First-principles data

Within r²SCAN+D3(BJ), V2WMoS8 [No. 44] is found to have a total magnetic moment per atom of 0.2 μ_B/atom.
LuCu2O4 [I41/a] was studied in r2SCAN meta-GGA, where its electronic DOS in a window of about ±0.4 eV centered on the Fermi energy equals 0.245 states/eV per atom, its electron spin polarization in an energy window around EF equals 88.49 % and its maximum spin magnetic moment on a single atom equals 0.321 μ_B.
Sc2Ti6N [No. 225] was studied in LDA (VWN), where its electronic DOS in a window of about ±0.2 eV centered on the Fermi energy equals 1.282 states/eV per atom.
BaPbMnO4 [No. 42] (keeping the BaCaMnO4 lattice) was studied in HLE16, where its total magnetic moment per atom equals 0.0 μ_B/atom.
Within r2SCAN meta-GGA, Lu2TaNbO8 [No. 2] is found to have a formation enthalpy of -3.5 eV/atom.
GaSF [No. 38] was studied in rev-vdW-DF2, where its formation enthalpy equals -1.3 eV/atom.
C6H6N2O2 [No. 33] was studied in PBEsol+D3, where its mh* (harmonic average over directions) equals 4.243 mₑ.
Ca5Au4Mg [P4/mmm] was studied in GGA-PBEsol, where its electronic DOS in a window of about ±0.2 eV centered on the Fermi energy equals 0.662 states/eV per atom.
Pt3Ni4 [No. 146] was studied in EAM (force field), where its V/N equals 12 Å^3/atom.
Within GGA-PBEsol, Be3Zn2CdSe3Te3 [No. 8] is found to have a formation enthalpy of -0.4 eV/atom.
Within HSE06 hybrid DFT, La2S2Te [No. 71] is found to have a calculated energy band gap of 2.7 eV.
Within HSE06 hybrid DFT, Li4SnSiS6 [P1] (+4.5% uniaxial strain along [100]) is found to have a calculated energy band gap of 3.5 eV.